Calculated properties

A zinc-on-silicon substitution (ZnSi) in α-quartz SiO2 (q = -1, S = 1/2, approximately C2 symmetry) was studied in r²SCAN on HSE06 geometries, where its total net spin on oxygen atoms equals 0.83 electrons, its total net spin on silicon atoms equals 0.00 electrons and its total net spin on zinc atoms equals 0.17 electrons.

the aqueous cleavage of the Si-Si bond of SiH2(OH)-SiH2PH2 (a cluster model of phosphorus-doped silicon) by HF2⁻ (3 further explicit waters, etchant at 1 mol/L, associative path) was studied in LC-ωPBE-D3(BJ)/SMD//B3LYP-D4 (remark: this method missed its lab check; the change with temperature is unreliable), where its log10(k_Eyring/s⁻¹) per bond at 80 °C with 1 mol/L etchant equals -1.7.

Within r²SCAN+rVV10, a freestanding (001)-oriented ZrO2 thin film 12 cation layers thick, cut from the ferroelectric orthorhombic Pca2_1 phase (c as polar axis, F⁻ bound to the positive polar surface and F on O sites of the negative one, areal density 1 per 27 Å² each) (remark: not checked against measurements) is found to have an average bond length of 2-fold coordinated F at the negative polar surface of 2.15 angstrom, a Bader charge averaged over F atoms bound to 2 cations on the face with negative polarization charge of -0.77 e, an average bond length of 2-fold coordinated O at the negative polar surface of 1.99 angstrom, a Bader charge averaged over O atoms bound to 2 cations on the face with negative polarization charge of -1.20 e, an average bond length of 3-fold coordinated O at the negative polar surface of 2.18 angstrom and a Bader charge averaged over O atoms bound to 3 cations on the face with negative polarization charge of -1.35 e.

One CO2 molecule in a-SiCN:H (39 at.% H, Si36N22C28H54) (one cell's bottleneck, 13 Si/10 C/3 N ring, center 1.98 Å from nearest pristine-glass atom, min. contact 2.27 Å (O–H)) was studied in r²SCAN+rVV10 (remark: the glass is a bond-switching model; for the intact gas, which may also react with the glass), where its length of the diffusive jump over the energy barrier equals 3.1 angstrom, its Δr_max of the glass atoms (initial to final state of the jump) equals 0.7 angstrom, its Em of that single hop from its higher-energy site (coarser settings) equals 0.05 eV and its Em of that single hop from its lower-energy site (coarser settings) equals 0.63 eV.